{"compound": "reaction SiH2I2* → SiHI2* + H* on Ru/Si-terminated CsCl-type RuSi(110) precovered with 5.1 I per nm²", "system": "0.97 nm² cell", "method": "r2SCAN+rVV10//rev-vdW-DF2", "remark": "the same calculation in rev-vdW-DF2 missed its lab check on clean surfaces' barriers; the layer rearranges into a higher form than its reference, and a lower one may exist", "transition-state energy relative to the separately adsorbed products [eV]": 0.56}